DFT results

Q: What does rev-vdW-DF2 give for In on Bi's site in free-standing monolayer BiOCl (remark: not checked against measurements)?
A: The neutral defect formation energy (solid indium and solid bismuth references) is 0.17 eV.

Task: estimate the HSE06 result for Se-substitutional Bi in freestanding ML InSe (remark: not checked against measurements).
Answer: neutral defect formation energy (solid bismuth and solid selenium references) 2.44 eV